Simulation summary

| formula | space group | system | theory | remark | result |
|---|---|---|---|---|---|
| cubic ordered CsCd0.5Hg0.5Cl3 | Fm-3m, cubic | - | PBE | doubtful: the cell and its end members may not have kept one structure | mixing enthalpy with respect to Pm-3m CsCdCl3 and Pm-3m CsHgCl3 4.042 meV/atom |
| Al3P2As | - | thin film exposing the (100) face, thickness ≈ 8 Å, indexed as {110} in the underlying cubic cell | r2SCAN | - | electron affinity χ 4.32 eV |
| orthorhombic ordered NbW0.5Mo0.5(010) surface | Cmmm, orthorhombic | 9.1 Å slab | WC | - | electronic DOS in a window of about ±0.2 eV centered on the Fermi energy 0.923 states/eV per atom |
| VSiC2 | P3m1 | (11-20) surface, 4.7 Å film | PET-OMat-S (machine-learned potential) | - | surface formation energy 2.16 J/m2 |
| orthorhombic ordered MnCoAl0.5In1.5 | Fmmm, orthorhombic | - | PBE | - | calculated density 7.953 g cm⁻³; average distance from each atom to its closest neighbor 2.722 Å; unit-cell edge length a 6.551 Å; b-axis lattice constant 8.697 Å; cell parameter along the c axis 8.783 Å; mean bond length at the Al site for 8-fold coordination 2.731 Å |
| tetragonal potassium indium telluride KInTe2(101) surface | I4/mcm, tetragonal | 11.1 Å slab | PBEsol | - | surface formation energy 0.37 J/m2 |
| hexagonal ordered In0.5Ga0.5Te | P-6m2, hexagonal | cadmium at the indium position, 1/8 substitution | LDA | doubtful: it includes the strain energy of another functional's geometry | ΔE_sub 0.35 eV |
| monoclinic Bi2Sb2PO4Cl | Cm, monoclinic | - | PBE | - | mean bond length at the Bi site for 3-fold coordination 2.458 Å; mean bond length at the Sb site for 3-fold coordination 2.147 Å |